Calculated properties

Task: estimate the r2SCAN+rVV10 shifted to the HSE06 gap result for Sr2GeBr6 (P2_1/c).
Answer: refractive index at 589 nm (at 17° from a) 2.10, refractive index at 589 nm (at 17° from c) 2.12 and refractive index at 589 nm (along b) 2.13

Task: estimate the r2SCAN+rVV10 shifted to the HSE06 gap result for K4LaTb3Se8 (R-3m).
Answer: refractive index at 589 nm (across c) 2.49 and refractive index at 589 nm (along c) 2.31

Q: What does r2SCAN shifted to the HSE06 gap give for Ba2Ru3O9(OH) (P212121)?
A: The refractive index at 589 nm (along a) is 4.08, the refractive index at 589 nm (along b) is 4.05 and the refractive index at 589 nm (along c) is 2.77.

Task: estimate the r2SCAN shifted to the HSE06 gap result for CrSn3(PO4)6 (R3).
Answer: refractive index at 589 nm (across c) 3.01 and refractive index at 589 nm (along c) 2.37

Q: What does r2SCAN shifted to the HSE06 gap give for Cd2OS (Cm)?
A: The refractive index at 589 nm (along b) is 2.31, the refractive index at 589 nm (at 37° from a) is 2.47 and the refractive index at 589 nm (at 25° from c) is 2.48.

Q: What does r2SCAN shifted to the HSE06 gap give for ZrH2Se (R3m)?
A: The refractive index at 589 nm (across c) is 2.87 and the refractive index at 589 nm (along c) is 3.77.

Task: estimate the r2SCAN+rVV10 shifted to the HSE06 gap result for SbOF3 (Cmcm).
Answer: refractive index at 589 nm (along a) 1.64, refractive index at 589 nm (along b) 1.64 and refractive index at 589 nm (along c) 1.65

Q: What does r2SCAN+U+rVV10 shifted to the HSE06 gap give for MnRe2O8 (C2/m)?
A: The refractive index at 589 nm (at 27° from c) is 2.08, the refractive index at 589 nm (along b) is 2.12 and the refractive index at 589 nm (at 29° from a) is 2.15.

Task: estimate the r2SCAN shifted to the HSE06 gap result for AmSb5O12 (R-3m).
Answer: refractive index at 589 nm (across c) 1.92 and refractive index at 589 nm (along c) 1.93

Q: What does r2SCAN+rVV10 shifted to the HSE06 gap give for Li4Ce3Se8 (R-3m)?
A: The refractive index at 589 nm (across c) is 3.55 and the refractive index at 589 nm (along c) is 2.91.

Q: What does r2SCAN+rVV10 shifted to the HSE06 gap give for Cs2CuCrS4 (C2/c)?
A: The refractive index at 589 nm (at 15° from a) is 2.51, the refractive index at 589 nm (at 43° from c) is 2.70 and the refractive index at 589 nm (at 8° from b) is 2.75.

Q: What does r2SCAN+rVV10 shifted to the HSE06 gap give for K2Cr2AsSe6 (C2/m)?
A: The refractive index at 589 nm (perpendicular to the ab plane) is 2.77, the refractive index at 589 nm (along b) is 3.74 and the refractive index at 589 nm (along a) is 3.79.

Task: estimate the r2SCAN+U+rVV10 shifted to the HSE06 gap result for CrSbF10 (P21/c).
Answer: refractive index at 589 nm (at 32° from c) 1.61, refractive index at 589 nm (along b) 1.63 and refractive index at 589 nm (at 22° from a) 1.72

Task: estimate the r2SCAN+U+rVV10 shifted to the HSE06 gap result for MnMo2F12 (P-1).
Answer: refractive index at 589 nm (at 43° from c) 1.70, refractive index at 589 nm (at 16° from b) 1.73 and refractive index at 589 nm (at 43° from a) 1.85

Task: estimate the r2SCAN+rVV10 shifted to the HSE06 gap result for BaAg2GeSeS3 (Cm).
Answer: refractive index at 589 nm (at 4° from a) 2.50, refractive index at 589 nm (along b) 2.73 and refractive index at 589 nm (nearly perpendicular to the ab plane) 2.76

Q: What does r2SCAN+rVV10 shifted to the HSE06 gap give for C6H13N3O2S (P-1)?
A: The refractive index at 589 nm (at 20° from b) is 1.55, the refractive index at 589 nm (at 30° from a) is 1.71 and the refractive index at 589 nm (nearly perpendicular to the ab plane) is 1.78.

Q: What does r2SCAN shifted to the HSE06 gap give for BiSc2NbO8 (Cmmm)?
A: The refractive index at 589 nm (along a) is 2.50, the refractive index at 589 nm (along b) is 2.15 and the refractive index at 589 nm (along c) is 2.45.

Task: estimate the r2SCAN+U shifted to the HSE06 gap result for Na5MnZr2F15 (Cmcm).
Answer: refractive index at 589 nm (along a) 1.46, refractive index at 589 nm (along b) 1.47 and refractive index at 589 nm (along c) 1.47

Q: What does r2SCAN+rVV10 shifted to the HSE06 gap give for CsBaNbSe4 (P2_1/m)?
A: The refractive index at 589 nm (at 34° from c) is 2.46, the refractive index at 589 nm (along b) is 2.60 and the refractive index at 589 nm (at 14° from a) is 2.62.

Task: estimate the r2SCAN+rVV10 shifted to the HSE06 gap result for K4Dy3PuS8 (R-3m).
Answer: refractive index at 589 nm (across c) 2.27 and refractive index at 589 nm (along c) 2.09

Q: What does r2SCAN+rVV10 shifted to the HSE06 gap give for Cs3Tl2InCl6 (C2/m)?
A: The refractive index at 589 nm (perpendicular to the ab plane) is 1.86, the refractive index at 589 nm (along b) is 1.87 and the refractive index at 589 nm (along a) is 1.87.

Q: What does r2SCAN shifted to the HSE06 gap give for KNa2BO3 (Pmmn)?
A: The refractive index at 589 nm (along a) is 1.56, the refractive index at 589 nm (along b) is 1.53 and the refractive index at 589 nm (along c) is 1.58.

Task: estimate the r2SCAN+rVV10 shifted to the HSE06 gap result for ordered Mg0.5Cd0.5Te (Pm).
Answer: refractive index at 589 nm (perpendicular to the bc plane) 2.69, refractive index at 589 nm (along b) 2.77 and refractive index at 589 nm (along c) 2.80

Task: estimate the r2SCAN+U shifted to the HSE06 gap result for LaCrIrO6 (P-31c).
Answer: refractive index at 589 nm (across c) 1.37 and refractive index at 589 nm (along c) 2.33

Task: estimate the r2SCAN shifted to the HSE06 gap result for Sr2ZnO3 (C2/c).
Answer: refractive index at 589 nm (at 18° from a) 1.88, refractive index at 589 nm (at 22° from c) 1.89 and refractive index at 589 nm (along b) 1.93

Task: estimate the r2SCAN+U shifted to the HSE06 gap result for KBaUO4 (I4mm).
Answer: refractive index at 589 nm (across c) 1.89 and refractive index at 589 nm (along c) 1.97

Task: estimate the r2SCAN+rVV10 shifted to the HSE06 gap result for LiTlSrBr4 (P2_1/m).
Answer: refractive index at 589 nm (along b) 1.92, refractive index at 589 nm (nearly perpendicular to the bc plane) 1.94 and refractive index at 589 nm (at 5° from c) 1.99

Task: estimate the r2SCAN+rVV10 shifted to the HSE06 gap result for SrI2 (Pnma).
Answer: refractive index at 589 nm (along a) 1.99, refractive index at 589 nm (along b) 1.97 and refractive index at 589 nm (along c) 2.00
Experiment gives SrI2 (Pbca) a refractive index of 2.05 (at 435 nm, Eu-doped).

Task: estimate the r2SCAN shifted to the HSE06 gap result for Cs2Be3S4 (Ibam).
Answer: refractive index at 589 nm (along a) 2.13, refractive index at 589 nm (along b) 2.13 and refractive index at 589 nm (along c) 2.10

Task: estimate the r2SCAN+rVV10 shifted to the HSE06 gap result for C16H10BrFO (P-1).
Answer: refractive index at 589 nm (nearly perpendicular to the ac plane) 1.59, refractive index at 589 nm (at 29° from a) 2.05 and refractive index at 589 nm (at 34° from c) 2.49

Q: What does r2SCAN+U shifted to the HSE06 gap give for SrCoO2Br (Cmcm)?
A: The refractive index at 589 nm (along a) is 1.98, the refractive index at 589 nm (along b) is 1.74 and the refractive index at 589 nm (along c) is 2.07.

Q: What does r2SCAN+rVV10 shifted to the HSE06 gap give for C6H13NO3 (P-1)?
A: The refractive index at 589 nm (at 44° from c) is 1.53, the refractive index at 589 nm (at 44° from b) is 1.57 and the refractive index at 589 nm (at 45° from a) is 1.62.